Computed values

tetragonal In2Au9Ag (space group #123)
functional: r²SCAN
atomic volume: 18 Å³/atom

Ta2MoS6 (space group Cm)
functional: r2SCAN+rVV10
atomic volume: 19 Å³/atom